Calculated properties

crystal  system  functional  remark  largest change in Ru–C bond distance upon adsorption [Å]  largest C-C bond length change, adsorbed minus free molecule [Å]  largest change in C–H bond distance upon adsorption [Å]
(2,4-dimethylpentadienyl)(ethylcyclopentadienyl)ruthenium adsorbed on bare Mo(110)  molecular adsorbate, areal density 0.89 nm⁻²  r2SCAN+rVV10  partly dissociated, with a bond stretched by over 18%  2.348  0.086  0.051